Formula  Symmetry  System  Method  Result
LuInO3  Pnma  -  MACE-MPA-0+D3(BJ) (machine-learned potential)  volume per atom 12.6 A^3/atom
PbO  Pnma  2D slab, 1L nanosheet  LAK  directional harmonic mean hole mass ⟨1/m_h*⟩⁻¹ 0.604 mₑ
BaAgZn2  R-3m  (11-20) surface, 6.7 Å film  HISS+SOC  work function φ 2.98 eV
LaScP  I4/mmm  -  HSE06  single-crystal elastic constant C33 136.0 GPa; single-crystal elastic constant C44 33.46 GPa; isotropic Poisson ratio (VRH) 0.273